First-principles data

1. Fe (Fm-3m), (001) surface, 3.4 Å film: r2SCAN (remark: doubtful) magnetic moment per atom 2.86 μB/atom
2. Al₄Ru₅Cr (P4/mmm): r²SCAN+rVV10 magnetic moment per atom 0.11 μB/atom
3. PtIr₂Fe, (100)-cut slab, thickness ≈ 8 Å, Mn substituted for the outermost Fe: r2SCAN magnetic moment per atom 1.02 μB/atom
4. MnCa₂N₃(001) surface (P1̄), slab thickness = 17.3 Å: BEEF-vdW magnetic moment per atom 0.16 μB/atom
5. DyAgCu4 (I-4m2): HSE06 magnetic moment per atom 0.88 μB/atom [experiment: DyAgCu4 (AuBe5 type, F-43m): saturation moment per atom = 1.47 μB (polycrystal, 4.2 K, extrapolated to infinite field, Faraday magnetization)]
6. Al₃Cr₂(001) surface (P4₁32), slab thickness = 11.3 Å: PBEsol (remark: doubtful: the cells may be in different spin or electronic states, so their differences needn't come from the stated change) magnetic moment per atom 0.04 μB/atom
7. InIr₂U₂ (P4/mbm): TM magnetic moment per atom 0.53 μB/atom
8. Ni6Co2Cu3Al (Immm): r2SCAN magnetic moment per atom 0.52 μB/atom
9. CoMn₄Ti₅ (P4/mmm): r2SCAN (remark: doubtful) magnetic moment per atom 0.29 μB/atom
10. WMnGa₂O₈(010) surface (Cmmm), slab thickness = 10.0 Å: HSE06 magnetic moment per atom 0.25 μB/atom
11. MnSrTeO₆(112̄0) surface (P312), slab thickness = 5.1 Å: BEEF-vdW magnetic moment per atom 0.33 μB/atom
12. Pd₂PtCo₃, (100)-cut slab, thickness ≈ 11 Å, indices referred to the ordered cell: HISS magnetic moment per atom 1.29 μB/atom
13. CoC₄N₂H₄Cl₂ (Cmmm), free-standing 2D crystal, 3 ML: r²SCAN+rVV10 magnetic moment per atom 0.23 μB/atom
14. Rh₃Mn₂Ge(112̄0) surface (P3̄m1), slab thickness = 8.5 Å: PBEsol magnetic moment per atom 1.39 μB/atom
15. Co₅FeMn₆(001) surface (Immm), slab thickness = 17.8 Å: r2SCAN magnetic moment per atom 2.48 μB/atom
16. Ni₃Co(112̄0) surface (P6̄m2), slab thickness = 3.7 Å: r2SCAN magnetic moment per atom 1.11 μB/atom